| compound | case | method | remark | Si 2p core-level shift relative to the same atom in the defect-free structure [eV] |
|---|---|---|---|---|
| SiO2/Si(110) interface | Si atom (bonded to 4 O at 1.61 to 1.63 Å; 4.9 Å from the defect's centre; 5.0 Å into the amorphous SiO2 from the interface) at a Si dangling bond (backed by three O) (charge 0; spin moment 1 μB; 4.3 Å into the amorphous SiO2 from the interface) in a stack | HSE06 ΔSCF | atoms' shifts narrowly missed their lab check; one small model of the interface; the mean of any spin-split line; the frozen core made Si's shifts 12% too large in test molecules | 0.00 |